With r²SCAN+rVV10, we obtain for a polar o-phase (Pca21) HfO₂ (111) film with 10 layers of metal ions and vacuum on both sides (spontaneous polarization along c, positive termination takes up 1 OH⁻ and negative termination 1 H⁺, both per 45 Å²) (remark: not checked against measurements) an average bond length of OH coordinated to 2 cations on the negatively polarized surface of 2.19 Å and a ⟨q_Bader⟩ for OH coordinated by 2 cations on the negative polar face of -0.70 e.